Computed values

With transition-state theory on r²SCAN+rVV10, we obtain for the reaction Ga-O + NH3 → Ga-NH2 + H-O of one molecule with one Ga-O bond in glassy InGaZnO4 (for one 1.91 Å Ga–O bond chosen for a low-energy transition state, attacked Ga bonded to 5 O, leaving O bonded to 2 Ga and 1 In at 104° and 105° to that bond) (remark: not checked against measurements; a learned potential made the glass; other bonds change too; may be several orders of magnitude too high; the search is unsure in glasses with a metal; rough, as the saddle's unstable mode wasn't resolved; no tunnelling or back reaction) a log10(r/s⁻¹) for the per-bond rate r at 25 °C and an equilibrium gas pressure of 1 bar of -4.1.